## Al7BN8 (Cm), Ge on B's site, an ordered alloy
DFT (r2SCAN) results
number of unpaired spins in charge state +1: 0.0
number of unpaired spins in charge state 0: 1
number of unpaired spins in charge state -1: 0.0

## amorphous Al₂O₃ with an amorphous ZrO₂ overlayer, model's 19 Al atoms bonded to four O in the amorphous Al2O3 in a stack
PBEsol on HSE06 geometries results
remark: atoms' shifts narrowly missed their lab check; one small model of the interface; the frozen core made Al's shifts 12% off in test molecules
average initial-state binding-energy shift ΔEB of the Al 2p level from its mean in the interior of the amorphous Al₂O₃: -0.06 eV
min. initial-state Al 2p CLS (vs. a-Al₂O₃ interior average): -0.42 eV
maximum Al 2p binding-energy shift in the initial-state approximation, referenced to the mean in the amorphous Al₂O₃ interior: 0.30 eV